First-principles data

When tricarbonyl(trimethylenemethane)ruthenium adsorbed on a full inhibitor layer of (dimethylamino)trimethylsilane (bound by SiMe3(NMe2) → SiC5H14N* + ½ H2; 0.9 per nm²) on bare NiSi(010), in the setting Pnma, whose b is the shortest axis (1.13 nm² cell) is calculated with optB88-vdW//r2SCAN+rVV10 (remark: not checked against measurements; the slab has a lower form), the molecular adsorption energy (negative if bound) is -0.86 eV.
When a free-standing (001) film of 6 cation layers cut from polar orthorhombic (Pca21) HfO2 (polar axis c, at +3% biaxial strain, with 1 × (OH⁻ added on the positive face and H⁺ added on the negative face) per 28 Å² cell) is calculated with HSE06 on r2SCAN+rVV10 geometries (remark: not checked against measurements; sensitive to the arrangement of H; the k-mesh can miss a band edge), the electron affinity (from the bulk band edge, polarization's positive face) is 1.53 eV and the electron affinity (from the bulk band edge, polarization's negative face) is 0.92 eV.
When the Ar–Rh pair (neutral atoms, isolated) (lowest state identified, atoms colliding head-on, vs. initial relative kinetic energy) is calculated with scalar-relativistic ωB97M-V (remark: not checked against measurements), the distance of closest approach (at 1 eV) is 1.983 Å, the distance of closest approach (at 3 eV) is 1.806 Å, the distance of closest approach (at 10 eV) is 1.566 Å, the distance of closest approach (at 30 eV) is 1.307 Å, the distance of closest approach (at 100 eV) is 1.026 Å and the distance of closest approach (at 300 eV) is 0.801 Å.
We ran LDA on BaZrO3 perovskite (film orientation: (001), biaxial strain: -2%, SG: I4/mcm, axes: pseudocubic, a ≤ b) (remark: the same calculation in r2SCAN+rVV10 missed its lab check; r2SCAN+rVV10 missed a lab check of how strain shifts anatase's soft mode) and found that its soft-mode frequency along a is 135 cm-1, its soft-mode frequency along b is 135 cm-1, its soft-mode frequency along c is 147 cm-1, its soft-mode share of the ionic permittivity along a is 0.35, its soft-mode share of the ionic permittivity along b is 0.35 and its soft-mode share of the ionic permittivity along c is 0.55.
We ran PBEsol on the band of the O-H stretch of weakly hydrogen-bonded OH bonded to Si (one mode per cell) at the reacting site after the step O-H* + Si(nPr)Cl3 → O-Si(nPr)Cl2* + HCl on a-SiO2 terminated by OH at an areal density of 4.1 nm⁻² (1.5 nm² per periodic cell) (remark: one small patch, and a learned potential made the glass; the product may have lower forms) and found that its mean length of the stretching bonds is 0.985 Å.
We ran B3LYP-D4/C-PCM with no outer waters on aqueous [Cd(C6H4O2)(H2O)3] (distorted square pyramidal, singlet, ligand bound by 2 phenolic O; ligand, in any protonation state: catecholate) and found that its highest harmonic wavenumber is 3827 cm-1.
When an H atom (neighbours Zn at 1.78 Å (which has 4 O), In at 2.15 Å (6 O); nearest O at 2.10 and 2.46 Å) at interstitial H (charge 0; as H on metal; nearest metals Zn at 1.8 Å, In at 2.2 Å, In at 3.0 Å, Zn at 3.1 Å and Zn at 3.3 Å) in InGaZnO4 in a low-density amorphous state at 5.53 g/cm³ is calculated with HSE06 on r2SCAN geometries (remark: a learned potential made the glass; the structure isn't a minimum in HSE06; this form is never the stable one in HSE06), the net s spin on the atom (in its PAW sphere) is 0.228 electrons.
We ran r2SCAN+rVV10 on ZrO2:Sr (Pca2₁, 3.12% cation-site substitution, 1.56% of O sites vacant for charge balance) ((111) film, εxx = εyy = 0%, single SQS cell (Zr31SrO63)) and found that its mean Born effective charge of Sr is 2.65 e, its mean Born effective charge of Zr is 5.35 e and its mean Born effective charge of O is -2.67 e.